Computed values

According to r2SCAN+rVV10, a single molybdenum adatom at a close-packed step of Pt(100) (remark: the adatom is metastable, as it's lower once it enters or rearranges the surface; functionals disagree on its spin) has a shortest distance to an Pt atom at the bottom of the step of 2.48 Å, an atoms-in-molecules (Bader) charge at the step foot of 1.14 e and a magnitude of the Hirshfeld spin moment at the step's foot of 1.05 μ_B.